Within r2SCAN+rVV10, AsRb$_3$Se$_{16}$ in Fd$\bar{3}$, cubic is found to have an electric field gradient V$_{zz}$ at As of 0.00 ×10²¹ V/m². Within r2SCAN+rVV10, K3Cd2Cl7 in I4/mmm is found to have a calculated direct band gap of 3.73 eV.